DFT results

Zr$_{3}$CAs in No. 63, aluminum-on-arsenic substitution, sublattice concentration 1/6
functional: HISS
density of states within about 0.4 eV of the Fermi level: 0.369 states/eV per atom

KZnP, (11-20) film, about 8 Å thick
functional: DFT-PBEsol
ionization energy: 3.85 eV

In$_{6}$Al$_{2}$Sb$_{5}$PAs$_{2}$ in No. 44
functional: DFT-PBEsol
energy of formation: -0.11 eV/atom

V$_{4}$ZnGeC$_{2}$ in No. 187, sulfur-on-carbon substitution, sublattice concentration 1/8
functional: DFT (r2SCAN)
lattice constant a: 3.001 Å
lattice constant c: 12.47 Å
mean distance from the doped site to its 6 nearest neighbours: 2.178 Å
change in volume per atom: 2.884 %

MgCu$_{6}$Zn$_{6}$ in No. 191
functional: hybrid DFT (HSE06)
remark: doubtful
density of states within about 0.4 eV of the Fermi level: 0.250 states/eV per atom

Bi$_{3}$Se$_{4}$ in No. 166, germanium-on-bismuth substitution (site 2 of 2), sublattice concentration 1/12
functional: r2SCAN+D3(BJ)
lattice constant a: 4.242 Å
lattice constant c: 38.88 Å
mean distance from the doped site to its 6 nearest neighbours: 2.944 Å
change in volume per atom: -0.999 %

Sr$_{2}$AgAl in No. 11, (010) surface plane, slab thickness = 7.0 Å
functional: DFT-PBEsol
density of states within about 0.2 eV of the Fermi level: 0.751 states/eV per atom

MgCd$_{4}$Se$_{2}$Te$_{3}$ in No. 160
functional: hybrid DFT (HSE06)
energy of formation: -0.74 eV/atom

BaAg$_{3}$In in No. 107, (100) surface plane, slab thickness = 10.0 Å
functional: hybrid DFT (HSE06)
calculated band gap: 0.00 eV

Pd$_{2}$Au$_{7}$CuSn$_{6}$ in No. 6, silver-on-gold substitution (site 6 of 7), sublattice concentration 1/14
functional: hybrid DFT (HSE06)
density of states within about 0.4 eV of the Fermi level: 0.290 states/eV per atom

TiMoReS$_{6}$, neutral molybdenum on the sulfur site (next to 2 Mo and 1 Ti) in a sheet, 27-atom supercell
functional: TASK
remark: doubtful
work function: 4.87 eV

Zn$_{3}$S$_{2}$Te in No. 186
functional: DFT-PBEsol
energy of formation: -0.62 eV/atom

Pd3Ag in Pm-3m, (111) surface, 4.5 Å film
functional: hybrid DFT (HSE06)
remark: doubtful
density of states within about 0.2 eV of the Fermi level: 0.929 states/eV per atom

MgCdZn$_{2}$O$_{4}$ in No. 6, nitrogen-on-oxygen substitution (next to 2 Cd, 1 Mg and 1 Zn), 12.5% N-doped
functional: DFT-PBEsol
net spin moment of the cell: 1 μB
largest spin moment on one atom: 0.424 μB

Ta$_{2}$Ni$_{3}$Ge in No. 194, (10$\bar{1}$0) surface plane, slab thickness = 12.6 Å
functional: DFT (r2SCAN)
surface energy: 2.75 J/m2

SrNbNO$_{2}$ in No. 99, arsenic-on-nitrogen substitution, sublattice concentration 1/8
functional: DFT-PBEsol
substitution energy: 2.43 eV